Crystal; Space group; System; Functional; Calculated band gap [eV]
triclinic Co3FeMo; #1; -; r²SCAN+rVV10; 0.00
monoclinic Au6In2Pd (100); #12; 8.9 Å thin film; HSE06 hybrid DFT; 0.00
orthorhombic Al2O6PbSn; #38; -; DD-RSH-CAM; 3.06
monoclinic BaSe2Te; #15; -; HSE06 hybrid DFT; 0.92